compound & space group & functional & remark & computed lowest direct bandgap [eV] \\
\hline
CsInSe & Cmcm & HISS & - & 0.297 \\
CuHgTlTe3 & Cm & B3PW91 & doubtful: the k-mesh, or the interpolation on it, may be too coarse & 0.196 \\